First-principles data

Task: estimate the HSE06@PBE result for a (100)-oriented ordered Si0.5Ge0.5 surface (space group Pmma, no. 51) (film thickness: 9.9 Å, termination: H).
Answer: calculated band gap 1.69 eV
Experimentally, Si0.5Ge0.5 (alloy, amorphous) has an optical gap of 1.43 eV (film, hydrogenated a-Si,Ge:H, about 50 at.% Ge, magnetron sputtered, Tauc plot).